| crystal | space group | system | functional | remark | result |
|---|---|---|---|---|---|
| ordered Hf0.5Zr0.5O2 | Pc, #7 | Ta_Hf-F_O complex, polar orthorhombic phase, Hf and Zr in alternate (001) planes, charge -2, on the O site with 2 Hf at 2.13 to 2.25 Å and 2 Zr at 2.13 to 2.26 Å, atom: F with 2 Zr at 2.15 to 2.35 Å, 1 Hf at 2.18 Å and 6 O at 2.46 to 2.78 Å, part of the defect | r2SCAN ΔSCF | such values missed their lab check, which had only other elements | F 1s binding energy minus that of fluorine substituting for oxygen in charge state +1 -0.70 eV; initial-state component of the F 1s XPS chemical shift, referenced to fluorine substituting for oxygen in the +1 charge state -0.67 eV; final-state screening term in ΔEB(F 1s) relative to F_O(q = +1) -0.03 eV |
| fluorinated monoclinic HfO2(001), with 7.6 bridging F per nm² | - | F atom (in F5Mo; bonded to Mo, and to Hf of the surface) of reacted MoF6 (split into F5Mo (on Hf and O) and F (on Hf)), coverage 0.95 per nm² | PBEsol ΔSCF on r2SCAN+rVV10 geometries | not checked against measurements; one of several forms of this termination; the surface is metastable, as it has a lower form; other products may be lower | F 1s XPS chemical shift referenced to the F atom bonded to Mo in the free MoF6 molecule -1.47 eV |